First-principles data

## tetragonal SnAl2CdSb4 [I-4]
r2SCAN+rVV10 results
volume per atom: 31.6 Å³/atom

## orthorhombic Al3Ga2CuTiHf [Pmm2]
DFT (PBEsol) results
crystal density: 6.93 g/cc
energy relative to competing phases: 4 meV/atom
N(E_F): 0.30 per eV per atom

## orthorhombic LiPo4Te3 [Immm]
r2SCAN+rVV10 results
magnetic moment: 0.00 μ_B/atom

## orthorhombic aluminum vanadate [Cmcm]
DFT (r2SCAN) results
volume per atom: 10.8 Å³/atom